Calculated properties

## Nb2PtPd (#123)
HSE06 hybrid DFT results
remark: doubtful
average Fermi velocity: 6.215 10⁵ m/s

## ZrAu2In (#47)
DFT-LDA results
remark: doubtful
average Fermi velocity: 6.014 10⁵ m/s

## Sr2CuGa (#160)
r2SCAN meta-GGA results
remark: doubtful
average Fermi velocity: 3.045 10⁵ m/s

## Zr2RuZn (#123)
SCAN+rVV10 results
remark: doubtful
average Fermi velocity: 3.745 10⁵ m/s

## Ni2AuIn (#123), on the lattice of Pd2AuIn
DFT-LDA results
remark: doubtful
average Fermi velocity: 2.523 10⁵ m/s

## Ir2CdAl (#123), on the lattice of Ir2ZnAl
r2SCAN meta-GGA results
remark: doubtful
average Fermi velocity: 8.822 10⁵ m/s

## TaCu2Al (#225)
GGA-PBEsol results
average Fermi velocity: 3.571 10⁵ m/s
G_Hill: 47.16 GPa
Young's modulus E in the Hill approximation: 129.8 GPa
C11: 205.7 GPa
C12: 159.7 GPa
C44: 75.95 GPa

## Mg2ZrIn (#123)
TM results
remark: doubtful
average Fermi velocity: 4.221 10⁵ m/s